crystal & symmetry & system & theory & result \\
\hline
SeO$_{2}$ & Pmc2$_{1}$ & (010)-plane biaxial strain: -1% & HSE06+BSE & optical transition energy (median) 7.275 eV \\
SrCuSeF & P4/nmm & (001)-plane biaxial strain: +1.5% & PBEsol+D3(BJ) & optical transition energy (median) 5.323 eV; strain energy 2.435 meV atom⁻¹; mean in-plane normal stress in the tension-positive convention 1.569 GPa \\